Compound  Theory  Remark  Lowest-barrier direction's hop activation energy [eV]  Ed (hopping, second easiest direction) [eV]  Surface exchange barrier [eV]
individual tungsten atom adsorbed on the (110) surface of copper under an equibiaxial compressive strain of 3%  RPBE  not checked against measurements; the adatom is metastable, as it's lower once it enters or rearranges the surface; the adatom is partly embedded, or the surface buckles under it  0.457  2.087  0.165